FeInO$_{4}$ (I4$_{1}$md, #109), on the lattice of FeAlO4 by HSE => total magnetic moment per atom 0.00 μB per atom
CuZnGa$_{2}$ (Cmcm, #63) by HISS => volume per atom 15.6 Å³ per atom
ScInN$_{2}$ (P3m1, #156), -3.6% uniaxial strain along [0001], other dimensions held by HSE => theoretical bandgap energy 1.89 eV
MnPd (P4/mmm, #123), at 6 GPa by WC (remark: not the ground state) => Fermi velocity averaged over the Fermi surface 5.820 10⁵ m/s, degree of spin polarisation around E$_{F}$ -38.69 %, max. atomic spin moment m$_{s}$ 3.825 μ_B; vs measured: MnPd (CuAuI type, P4/mmm) at ambient pressure: ordered moment 4.4 μB (for Mn, 298 K, neutron diffraction)
alpha-AgSbS2 (C2/c), +2.4% biaxial strain in the (100) plane by GGA-PBEsol (remark: doubtful) => directional harmonic mean hole mass ⟨1/m$_{h}$*⟩⁻¹ 0.822 m_e
Co$_{3}$Ni (P6$_{3}$/mmc, #194) by GGA-PBEsol => density of states within about 0.2 eV of the Fermi energy 0.678 states/eV per atom, degree of spin polarisation around E$_{F}$ -53.38 %, max. atomic spin moment m$_{s}$ 1.616 μ_B, magnetocrystalline anisotropy K per atom (K > 0 for an easy axis) 0.006 meV atom⁻¹, E$_{MCA}$/V (easy axis positive) 0.093 MJ/m³, M$_{orb}$ for the most magnetic atomic species 0.066 μ_B
Mo2CrNiN (P4/mmm) by GGA-PBEsol => lowest Γ-point phonon frequency excluding acoustic modes (imaginary reported as negative) -113.2 1/cm
K$_{3}$NaNb$_{4}$O$_{12}$ (Im$\bar{3}$m, #229) by LDA (remark: doubtful: it includes the strain energy of another functional's geometry) => formation energy per atom -2.97 eV/atom